Computed values

tetragonal Mg2CuIn intermetallic (P4/mmm) / PBEsol / magnetic moment: 0.0 μB per atom
cubic Cu3Sn2Ge3P6 (I-43m) / HSE06 / magnetic moment: 0.0 μB per atom
orthorhombic CdZnSiAs2S (Cmc21) / HSEsol / magnetic moment: 0.0 μB per atom
monoclinic CuBe18BSe20 (P2) / HSE06 / magnetic moment: 0.0 μB per atom
rhombohedral CuSn2SbTe4 (R3m) / r²SCAN / magnetic moment: 0.0 μB per atom
TlF3 (R-3c) / r²SCAN / magnetic moment: 0.0 μB per atom
tetragonal tantalum tungsten nitride (TaW3N) (P4/nmm) / r²SCAN / magnetic moment: 0.0 μB per atom
monoclinic Ca3Fe7Si6O24 (C2) / r²SCAN+U / magnetic moment: 0.1 μB per atom